First-principles data

Compound	Space group	System	Theory	Result
Br47Cu8IMoTl23	P1, #1	-	r2SCAN+U+rVV10	calculated band-gap energy 0.27 eV
CuS3TlZr	Cmcm, #63	neutral Va_Cu center	r²SCAN	change in net spin moment caused by a single vacancy 0.00 μ_B
CaCoO6Si2 pyroxene	-	-	r2SCAN+U	G 64 GPa; E-modulus 163 GPa
AlPSeZn	Pmn2_1, #31	-	r²SCAN	magnetization M 0.00 μ_B/atom
FIOPb2	Cmme, #67	atoms: as cut, against: water	G0W0@r2SCAN	calculated electronic energy gap Eg in the G0W0 approximation 3.50 eV
cubic Laves phase Be2Ta	-	-	r²SCAN	enthalpy of formation -0.22 eV atom⁻¹
HfSi2 (hafnium disilicide)	Cmcm, #63	-	r²SCAN	enthalpy of formation -0.48 eV atom⁻¹
BCa2Ni9	P6/mmm, #191	-	r²SCAN	incompressibility 143 GPa
Sr4SnSe2S3	R-3m	(0001) surface	r²SCAN	surface energy 0.22 J/m^2
α-lanthanum metaborate	-	-	GGA-PBEsol	enthalpy of formation -2.83 eV atom⁻¹
N4Pt2Zr5(01-14) slab	P-3m1, #164	-	r²SCAN	surface energy 1.40 J/m^2
C7Ta8	P-3m1, #164	-	r²SCAN	enthalpy of formation -0.70 eV atom⁻¹